Calculated properties

| Crystal | Symmetry | Functional | net magnetization [μB/atom] |
|---|---|---|---|
| Y8PdAg2 | C2/m | r²SCAN | 0.11 |
| Hg6TiAs4Cl7 | Pa-3 | r²SCAN+rVV10 | 0.00 |
| InCrO2 | R-3m | r²SCAN+U | 0.00 |
| BaAuF4 | I4/mcm | r²SCAN | 0.00 |
| LiCu2BP2O8(OH)2 | P212121 | r²SCAN | 0.00 |
| Ce2PuO6 | P-3m1 | r²SCAN | 0.44 |
| CrS2 (chromium disulfide) | R-3m | r²SCAN+rVV10 | 0.79 |
| Ca3Ni6PdPt2 | R-3m | r²SCAN | 0.25 |
| Ti2NbSb | P4/mmm | r²SCAN | 0.06 |
| Mg6ZnMnO8 | P4/mmm | r²SCAN+U | 0.00 |
| Fe2ICl6 | C2/c | r²SCAN+U+rVV10 | 0.00 |
| RbTl2MoBr6 | P21/c | r²SCAN+U+rVV10 | 0.30 |
| SrFe3O(PO4)3 | P21/m | r²SCAN+U | 0.25 |
| Ag4Mo2O9 | P-1 | r²SCAN | 0.02 |
| BaCrCuAs2 | I-4m2 | r²SCAN | 0.60 |
| K2CdU2Se6 | C2/m | r²SCAN+rVV10 | 0.36 |
| CuAs2O6 | P42/mnm | r²SCAN | 0.11 |
| YSc2MgN | P4/mmm | r²SCAN | 0.07 |
| Ra2NpAmO6 | P-1 | r²SCAN+U | 0.00 |
| Mo5Mn | Cmmm | r²SCAN | 0.37 |
| MgTi4Te8 | R-3m | r²SCAN+rVV10 | 0.17 |
| Li2CrOsO6 | P21/c | r²SCAN | 0.00 |
| RhPt3In | Cmcm | r²SCAN | 0.00 |
| Ta3WS8 | Imm2 | r²SCAN+rVV10 | 0.00 |
| CeAuGeH | P4/nmm | r²SCAN | 0.00 |
| K2TlPdF6 | C2/m | r²SCAN | 0.00 |
| tavorite-type Li2FeV(PO4)2F2 | - | r²SCAN+U | 0.00 |
| K2CeCoO4 | I-4 | r²SCAN+U | 0.00 |
| YCoSiN | P4/nmm | r²SCAN | 0.00 |
| GaCr3N2 | Cmcm | r²SCAN | 0.00 |
| Fr2UI6 | Fm-3m | r²SCAN+U | 0.00 |
| Tl2Fe(SO4)2·6H2O Tutton salt | - | r²SCAN+U | 0.13 |